According to r2SCAN+rVV10, one Sr atom on free-standing monolayer 1T-HfSe2 with two Se vacancies, one in each face and as close as they can be (at the transition state for passing through) has a d⊥ from the sheet mid-plane of 1.59 Å, a q_Bader(Sr) of 1.46 e, a r_min(Sr–Se) of 3.13 Å, a r_min(Sr–Hf) of 3.49 Å and an energy penalty for distorting the sheet of 2.43 eV. At the r2SCAN+rVV10 level, single Cd atom on S-deficient freestanding monolayer 1T-TiS2, with a closest pair of S atoms removed from the top and bottom surfaces (at the transition state for passing through) shows a d⊥ from the sheet mid-plane of 0.00 Å, a q_Bader(Cd) of 0.36 e, a r_min(Cd–Ti) of 2.58 Å and an energy penalty for distorting the sheet of 0.90 eV. At the r2SCAN+rVV10 level, lone zirconium atom on a free-standing one-layer 1H-WS2 membrane with a small pore of two neighbouring missing S columns (where it lands) (remark: this method missed its lab check) shows a d⊥ from the sheet mid-plane of 1.98 Å. According to r2SCAN+rVV10, single V atom on S-deficient freestanding monolayer 1T-PtS2, with a closest pair of S atoms removed from the top and bottom surfaces (at its deepest site) (remark: a lower state that displaces an atom of the sheet isn't counted) has a d⊥ from the sheet mid-plane of 1.09 Å, a q_Bader(V) of 1.38 e, a V magnetic moment (Hirshfeld) of 2.02 Bohr magnetons, a total spin moment M_tot of 3 Bohr magnetons, a r_min(V–S) of 2.33 Å and a r_min(V–Pt) of 2.41 Å. At the r2SCAN+rVV10 level, one P atom on free-standing single-layer 1H-WS2 with an opposite-face S divacancy of minimal separation (at the transition state for passing through) (remark: bonds of the sheet break open) shows an absolute height relative to the sheet midplane of 0.00 Å, a q_Bader(P) of -0.68 e, a P magnetic moment integrated in the PAW sphere of 0.04 Bohr magnetons, a distance from the guest P to the nearest W atom in the sheet of 2.21 Å, a displacement of the most displaced sheet atom of 0.62 Å and a ΔE_def of the membrane of 4.63 eV. At the r2SCAN+rVV10 level, single Sr atom on freestanding 1H-phase MoTe2 monolayer with two Te vacancies on opposite faces at nearest sites (where it lands) (remark: this method missed its lab check) shows a d⊥ from the sheet mid-plane of 2.88 Å. At the r2SCAN+rVV10 level, one Pt atom on free-standing pristine monolayer 1H-MoS2, at 6% biaxial tension (at the transition state for passing through) shows a d⊥ from the sheet mid-plane of 1.21 Å, a q_Bader(Pt) of -0.13 e, a Pt magnetic moment (Hirshfeld) of 0.05 Bohr magnetons, a total spin moment M_tot of 2 Bohr magnetons, a r_min(Pt–S) of 2.27 Å and a r_min(Pt–Mo) of 2.50 Å. At the r2SCAN+rVV10 level, one B atom on free-standing monolayer h-BN with a four-atom hole (one B and its three neighbours) (where it lands) (remark: bonds of the sheet break open) shows an absolute height relative to the sheet midplane of 0.89 Å, a q_Bader(B) of -0.28 e, a B magnetic moment integrated in the PAW sphere of 0.34 Bohr magnetons, a shortest distance from the guest B to the sheet's B of 1.60 Å, a displacement of the most displaced sheet atom of 0.61 Å and a net spin magnetic moment μs of 1 Bohr magnetons.